* hexagonal ZnZr₂N (P6₃/mmc): r²SCAN cell volume per atom 16.3 A^3/atom
* tetragonal PdBaGe₃ (I4mm): r²SCAN cell volume per atom 21.8 A^3/atom
* orthorhombic AlGaCa₂O₅ (Pnma): HSE06 cell volume per atom 11.8 A^3/atom
* orthorhombic GaCu₂Sr₂ (Immm): r²SCAN cell volume per atom 24.2 A^3/atom